LAK on r2SCAN geometries gives a Ga atom (bonded to 5 O at 1.82 to 2.08 Å) in amorphous InGaZnO₄ generated with a cooling rate of 270 K/ps (quenched structure 5, no defects) (remark: such values missed their lab check; a learned potential made the glass) a ⁷¹Ga quadrupole coupling constant (C_Q) of -15.5 MHz.